DFT results

Formula	Symmetry	Method	Volume per atom [Å³ per atom]
Ca2 S1 Te1	R3m, #160	DFT-r2SCAN	27.9
Sb4 Y2 Zn1	P-4m2, #115	PET-OMAD-S (machine-learned potential)	25.3